First-principles data

crystal, space group, case, method, WF [eV]
Al2 O1 Zr3(110) slab, P4132, terminated by 2 Zr over 2 Al, DFT-r2SCAN, 3.73
Al1 C2 V3(10-11) slab, P63/mmc, "terminated by V (out of VAlC) over C, Al (out of VAlC), V, V, VC (out of VAlC) and C", DFT-r2SCAN, 3.72
Fe1 Si64(110) slab, P-43m, terminated by 16 Si over 16 Si and 16 Si, DFT-r2SCAN, 5.11
Cu2 Hg1 Se2 Sn1 Te2(110) slab, C2, terminated by half a plane of Se over Hg, r2SCAN+rVV10, 4.80
Se4 Sn3(100) slab, C2/m, terminated by Sn over 2 Se, r2SCAN+rVV10, 4.36
Y6 Zn23(110) slab, Fm-3m, terminated by 2 Zn over 2 Y, DFT-r2SCAN, 3.73
CsCl-type RhIn, Pm-3m, "(111) surface, ending in Rh over In", DFT-r2SCAN, 4.51
shandite Co3InSnS2(0001) slab, -, terminated by In over S, DFT-r2SCAN, 4.87
Al3 Ca2 Si4(001) slab, Cmc21, terminated by Al over Al and Al, DFT-r2SCAN, 3.95
Ge6 La4 Mg7(100) slab, C2/m, terminated by half a plane of Mg over Mg and Mg, DFT-r2SCAN, 3.15
Al1 C1 Nb3(001) slab, Cmcm, terminated by NbAl over Nb, DFT-r2SCAN, 4.19
Y3MgZn4, R-3m, "(10-11) surface, ending in Zn over Mg", DFT-r2SCAN, 3.96